{"formula": "Fe2CoSn3", "sg": "Cmmm", "xc": "DFT-r2SCAN", "sizes of spin moments (with spin-orbit coupling, Fe) [μB]": 2.71, "sizes of spin moments (with spin-orbit coupling, Co) [μB]": 1.68, "net spin moment (with spin-orbit coupling) [μB per formula unit]": 6.76}
{"formula": "Sb2O8STe", "sg": "No. 2", "xc": "DFT-r2SCAN", "elastic constant (C11) [GPa]": 58.2, "elastic constant (C12) [GPa]": 30.6, "elastic constant (C13) [GPa]": 28.2, "elastic constant (C22) [GPa]": 44.6, "elastic constant (C23) [GPa]": 29.5, "elastic constant (C33) [GPa]": 88.9}
{"formula": "Ga5P3Te3", "sg": "No. 25", "xc": "r2SCAN+rVV10", "energy of formation [eV/atom]": -0.41}
{"formula": "MgAg4Al2", "sg": "R-3m", "xc": "DFT-r2SCAN", "shear modulus [GPa]": 26.6, "Young's modulus [GPa]": 71.4, "Poisson ratio": 0.34, "density [g/cm³]": 6.85, "hydrostatic bulk modulus [GPa]": 69.3, "universal anisotropy index": 1.6}
{"formula": "Cs3CeY2Te6", "sg": "C2/m", "xc": "r2SCAN+rVV10", "site moments (Ce) [μB]": 1.04}
{"formula": "Mn4MgS6", "sg": "No. 2", "xc": "DFT-r2SCAN", "mean Bader basin volume (Mg) [Å³]": 5.3, "mean Bader basin volume (Mn) [Å³]": 10.8, "mean Bader basin volume (S) [Å³]": 24.8}
{"formula": "Pd2SrS4", "sg": "No. 11", "xc": "r2SCAN shifted to the HSE06 gap", "computed onset above band gap [eV]": 0.33, "onset of direct absorption at 10 per μm [eV]": 2.30, "direct absorption at 589 nm [per μm]": 1.6, "efficiency of an ideal solar cell 0.5 μm thick by direct absorption [%]": 17.8}
{"formula": "Pb3Zr5Si", "sg": "No. 193", "xc": "DFT-r2SCAN", "states at the Fermi level [per eV per atom]": 0.58}
{"formula": "Cs4B2O5", "sg": "No. 8", "xc": "DFT-r2SCAN", "electron density of states mass [m_e]": 0.55, "effective density of conduction states at 300 K [per cm³]": 1e+19, "distance to the next conduction band [eV]": 1.31, "hole mass [m_e]": 16, "hole density of states mass [m_e]": 16, "effective density of valence states at 300 K [per cm³]": 1.7e+21}
{"formula": "GaY8As3Se4", "sg": "No. 166", "xc": "DFT-r2SCAN", "plasma frequency [eV]": 3.43, "rms Fermi velocity [×10⁵ m/s]": 6.72, "resistivity times mean free path [×10⁻¹⁶ Ω m²]": 28.1, "lowest plasma frequency [eV]": 3.36, "highest plasma frequency [eV]": 3.47, "resistivity times mean free path along best axis [×10⁻¹⁶ Ω m²]": 27.6}
{"formula": "CoMnP6", "sg": "No. 12", "xc": "DFT-r2SCAN", "electrons per atom (filled shells, Mn 3d)": 5.8, "band centre from the Fermi level (filled shells, Mn 3d) [eV]": -2.76, "electrons per atom (filled shells, Co 3d)": 7.9, "band centre from the Fermi level (filled shells, Co 3d) [eV]": -2.53, "electrons per atom (filled shells, P 3p)": 3.4, "band centre from the Fermi level (filled shells, P 3p) [eV]": -4.41}
{"formula": "Ag2KCs3Sb2", "sg": "No. 6", "xc": "r2SCAN+rVV10", "distance to the next valence band [eV]": 0.25}
{"formula": "AlPtPdY", "sg": "No. 186", "xc": "DFT-r2SCAN", "absorption of a small sphere in water (400 to 700 nm) [μm²/μm³]": 25, "absorption of a small sphere in water (700 to 1350 nm) [μm²/μm³]": 4.8}
{"formula": "Al2Np2O5", "sg": "P4/mmm", "xc": "DFT-r2SCAN", "sizes of spin moments (with spin-orbit coupling, Np) [μB]": 3.48}
{"formula": "Cu5Rh5B2", "sg": "No. 216", "xc": "DFT-r2SCAN", "states at the Fermi level [per eV per atom]": 0.48}
{"formula": "RbTl2MgF5", "sg": "Immm", "xc": "DFT-HSE06", "computed band gap [eV]": 4.59}
{"formula": "UK2Br4Cl2", "sg": "No. 12", "xc": "DFT-HSE06", "sizes of the largest moments within atomic spheres (U) [μB]": 1.88}
{"formula": "ZnCu2Hf2", "sg": "No. 127", "xc": "DFT-r2SCAN", "reflectance (450 nm) [%]": 50, "reflectance (550 nm) [%]": 51, "reflectance (633 nm) [%]": 56, "reflectance (650 nm) [%]": 57}
{"formula": "CaNi2In9", "sg": "P6/mmm", "xc": "DFT-r2SCAN", "energy of formation [eV/atom]": -0.18}
{"formula": "GaRhNiMg", "sg": "No. 216", "xc": "DFT-r2SCAN", "absorption of a small sphere in water (400 to 700 nm) [μm²/μm³]": 22, "absorption of a small sphere in water (700 to 1350 nm) [μm²/μm³]": 6.9}
{"formula": "SnGaTi4", "sg": "No. 12", "xc": "DFT-r2SCAN", "mean interband ε2 from 800 to 2500 nm": 31}
{"formula": "CeW2Si2C", "sg": "P4/mmm", "xc": "DFT-r2SCAN", "nearest neighbours (W–C) [Å]": 2.11, "nearest neighbours (Si–Si) [Å]": 2.37, "nearest neighbours (Ce–C) [Å]": 2.69}
{"formula": "Ca2AcUS6", "sg": "R3", "xc": "DFT-HSE06", "computed least direct gap [eV]": 2.79}
{"formula": "C18H34B2FeN2", "sg": "No. 2", "xc": "r2SCAN+rVV10", "mean Bader charge (N) [e]": -1.21, "mean Bader charge (H) [e]": -0.04, "mean Bader charge (Fe) [e]": 0.85, "mean Bader charge (B) [e]": 1.97, "mean Bader charge (C) [e]": -0.06}
{"formula": "InCa3Sb3", "sg": "No. 62", "xc": "r2SCAN+rVV10", "electron density of states mass [m_e]": 0.34, "effective density of conduction states at 300 K [per cm³]": 5.1e+18, "distance to the next conduction band [eV]": 0.00, "hole mass [m_e]": 0.32, "hole density of states mass [m_e]": 0.38, "effective density of valence states at 300 K [per cm³]": 6e+18}
{"formula": "InCu2SrS4", "sg": "No. 121", "xc": "DFT-r2SCAN", "computed band gap [eV]": 0.00}
{"formula": "VFeRh14", "sg": "P4/mmm", "xc": "DFT-r2SCAN", "volume [Å³/atom]": 13.6}
{"formula": "PtScSi", "sg": "No. 62", "xc": "DFT-r2SCAN", "energy of formation [eV/atom]": -1.27}
{"formula": "Al4Zn2Sr3", "sg": "No. 187", "xc": "DFT-r2SCAN", "wavelength (dip in reflectance) [nm]": 490, "reflectance (dip in reflectance) [%]": 41}
{"formula": "Sr6As2PTe", "sg": "P21/c", "xc": "r2SCAN+rVV10", "net moment [μB/atom]": 0.10}
{"formula": "C3H5N7O5", "sg": "No. 4", "xc": "r2SCAN+rVV10", "mean Bader basin volume (C) [Å³]": 6.7, "mean Bader basin volume (H) [Å³]": 3.0, "mean Bader basin volume (O) [Å³]": 15.3, "mean Bader basin volume (N) [Å³]": 11.0}
{"formula": "IrRhV2", "sg": "No. 123", "xc": "DFT-r2SCAN", "mean Bader charge (V) [e]": 1.12, "mean Bader charge (Rh) [e]": -0.89, "mean Bader charge (Ir) [e]": -1.36}